Simulation summary

Formula & Space group & Case & Functional & Remark & Result \\
\hline
V_O near the a-Al$_2$O$_3$/a-InGa$_3$Zn$_2$O$_8$ interface & - & distance to interface 2 = 1.6 Å, in a-InGa$_3$Zn$_2$O$_8$, nearest neighbors 1 × Ga, 2 × Zn & HISS & one site in one model; shallow levels aren't counted; includes a wider rearrangement of the stack; a lower structure may be missing & stable charge across the gap of amorphous InGa3Zn2O8 2 e \\
amorphous InGaZnO4 (cooled at 270 K/ps) & - & O atom (bonded to 1 In, 1 Ga and 2 Zn at 1.84 to 2.17 Å), defect-free, quenched sample 2 & LAK on r²SCAN geometries & such values missed their lab check; a learned potential made the glass & quadrupole coupling C_Q of ¹⁷O -2.27 MHz \\
reaction Mo((CH3)3CN)(N(CH3)2)* → Mo(N(CH3)2)* + (CH3)3CN* on Mo/N-terminated β-Mo2N(001) & - & - & harmonic transition-state theory on r²SCAN+rVV10//rev-vdW-DF2 & the same calculation in rev-vdW-DF2 missed its lab check on barriers; the program warned about an electronic state; a much lower path may exist; an earlier saddle may be higher & log10 of the forward rate constant in s⁻¹ (200 °C) -4.2; log10 of the forward rate constant in s⁻¹ (300 °C) -1.2; log10 of the forward rate constant in s⁻¹ (400 °C) 0.9 \\
gas-phase protolysis CoCp(CO)2 + N2H4 → Co(NH2NH)(CO)2 + CpH & - & - & r²SCAN-D4//ωB97X-D3(BJ) & the same calculation in ωB97M-V missed its lab check on activation energies & activation enthalpy at 298 K (from separated reactants, singlet path) 128.3 kJ/mol \\
amorphous SiO2 with 4.1 OH per nm² & - & reaction OH* + OctSH → C8H17S* + H2O (OctSH = 1-octanethiol), 2.90 nm² cell & HSE06-D3(BJ)//r²SCAN+rVV10 & r2SCAN+rVV10 missed its lab check on barriers; one patch of a glass that a learned potential made; the slab has a lower form & activation barrier (from the adsorbed state) 1.82 eV; transition-state energy (relative to the separated reactants) 0.64 eV \\
fluorosilicate glass (SiOF) with 7% F (modelled as Si36F8O68) & - & reaction Si-F + HCl → Si-Cl + HF of one molecule with one Si-F bond, at one 1.58 Å bond picked as typical, with the attacked Si bonded to F at 1.58, O at 1.60, O at 1.60 and O at 1.62 Å, and the leaving F to 1 Si & r²SCAN on r²SCAN+rVV10 geometries & barely checked against measurements; the glass is a bond-switching model; probably about 0.2 eV too low, to judge by coupled cluster on molecules & transition-state energy (relative to the free gas and the empty glass) 1.85 eV; activation barrier (from the molecule's lowest state beside the bond) 2.07 eV \\
Ne–Pd pair (neutral atoms, isolated) & - & lowest potential curve found, separated-atom asymptote set to zero & scalar-relativistic LDA & not checked against measurements & interaction energy (1.8 Å apart) 1.156 eV; interaction energy (2 Å apart) 0.315 eV; interaction energy (2.2 Å apart) 0.029 eV; interaction energy (2.4 Å apart) -0.060 eV; interaction energy (2.6 Å apart) -0.078 eV \\
freestanding (001)-oriented tetragonal HfO$_2$ (P42/nmc) thin film with a thickness of 6 cation layers & - & indexed in a 3.6 × 3.6 × 5.2 Å basis, double-sided HF adsorption, 1 per side per 25 Å² cell & HSE06 on r²SCAN+rVV10 geometries & not checked against measurements & energy of the crystal that it was cut from relative to the bulk monoclinic (P21/c) phase 154.7 meV per cation \\
the third intermediate in the aqueous cleavage of the In-O bond of In(OH)2(H2O)-OIn(OH)2(H2O) (a cluster model of In2O3) by H3PO4 & - & 3 further explicit waters, etchant at 1 mol/L, a path on which the metal first binds the new group; at this point: with the bond whole and a new group other than water on the metal & ωB97M-V/SMD//B3LYP-D4 & - & In-O Wiberg bond order (bond to the leaving group) 0.34; intrinsic atomic orbital charge on the central In 1.55 e; intrinsic atomic orbital charge on the leaving O -0.89 e \\
Ge–Si bond oxidation by peracetic acid in water (Ge(SiH$_3$)F$_2$–SiH$_3$ cluster model of SiGe) & - & stepwise oxidative pathway, 1 M etchant, 3 added explicit waters & r²SCAN-D4/SMD//B3LYP-D4 & this method missed its lab check & Gibbs energy of the reactant complex relative to the separated reactants (25 °C) 19.0 kJ/mol; Gibbs energy of the first transition state relative to the separated reactants (Si-O forms and H transfer, 25 °C) 42.3 kJ/mol; Gibbs energy of the first intermediate relative to the separated reactants (with the bond whole, 25 °C) 30.6 kJ/mol; Gibbs energy of the second intermediate relative to the separated reactants (with the bond broken and nothing in its place, 25 °C) 34.6 kJ/mol; Gibbs energy of the third transition state relative to the separated reactants (Ge-O forms, O-O breaks and H transfer, 25 °C) 39.6 kJ/mol; Gibbs energy of the product complex relative to the separated reactants (25 °C) -423.9 kJ/mol \\
Mo/Mo(110), single adatom at a close-packed step with alternating Mo and W edge atoms & - & - & transition-state theory on RPBE with r²SCAN+rVV10's prefactor & the same calculation in r2SCAN+rVV10 missed its lab check on barriers; the added element's arrangement is assumed & rate per path of hopping along the step's foot (25 °C) 3.7 s⁻¹; rate per path of hopping along the step's foot (100 °C) 940 s⁻¹; rate per path of hopping along the step's foot (250 °C) 510000 s⁻¹; rate per path of hopping along the step's foot (400 °C) 1.7e+07 s⁻¹ \\
monoclinic zirconia & - & C–C defect pair (C$_\text{O}$–C$_\text{O}$), lowest-energy configuration for each charge state & DD-r²SCAN & not checked against measurements & relaxation volume (charge +2, Fermi level at the valence band top) 2.4 Å³; relaxation volume (charge +2, Fermi level at the conduction band bottom) 3.0 Å³; slope of the formation energy with tensile biaxial strain in the (001) plane (charge +2, Fermi level at the valence band top) -70 meV/%; slope of the formation energy with tensile strain under uniaxial stress along [100] (charge +2, Fermi level at the valence band top) 2 meV/% \\
Fd-3m Ge with [Te_Ge] = 1.4×10²¹ cm⁻³ (3.12% of lattice sites) & - & non-SOC calculation, ordered array of neutral impurities, host at its undoped r2SCAN lattice constants, conduction band edge defined at L & TASK on r²SCAN geometries & not checked against measurements & Fermi level above the conduction band edge (undoped host with as many electrons in rigid bands) 0.725 eV; density of states at the Fermi level (undoped host with as many electrons in rigid bands) 1.1e+22 per eV per cm³ \\
B3 aluminum phosphide & - & interstitial W & DD-RSH-CAM & a lower state may be missing; this method missed its lab check & lowest stable charge 0.00 e \\
SiClOCH(CH$_2$N(CH$_3$)$_2$)(CH$_3$)* → dmap* + SiCl* on Si-terminated NiSi$_2$(111) & - & dmap: 1-dimethylamino-2-propoxide & harmonic transition-state theory on RPBE//rev-vdW-DF2 & - & log10 of the forward rate constant in s⁻¹ (200 °C) 11.4; log10 of the forward rate constant in s⁻¹ (300 °C) 11.7; log10 of the forward rate constant in s⁻¹ (400 °C) 11.9; log10 of the backward rate constant in s⁻¹ (300 °C, per site at unit coverages) 7.3 \\
Ni$_2$Al$_3$(11$\bar{2}$1) surface & P$\bar{3}$m1 & outer planes as cut: Al/Ni/Al/Al at depths of 0.0/0.3/0.7/1.2 Å, axes: 4.0 × 4.0 × 4.9 Å & r²SCAN+rVV10//rev-vdW-DF2 & not checked against measurements & work function 4.5 eV \\